Calculated properties

G0W0@ωB97X-D3(BJ)//ωB97X-D3(BJ) gives gaseous Ni(OH)(hfac) (name: (hexafluoroacetylacetonato)(hydroxo)nickel) (remark: not checked against measurements) an electron binding energy of occupied level 37, numbered downward from the highest with degenerate levels taken together of 19.1 eV, an electron binding energy of occupied level 38, numbered downward from the highest with degenerate levels taken together of 20.8 eV, an electron binding energy of occupied level 39, numbered downward from the highest with degenerate levels taken together of 21.5 eV, an electron binding energy of occupied level 40, numbered downward from the highest with degenerate levels taken together of 22.5 eV, an electron binding energy of occupied level 41, numbered downward from the highest with degenerate levels taken together of 24.2 eV and an electron binding energy of occupied level 42, numbered downward from the highest with degenerate levels taken together of 25.1 eV.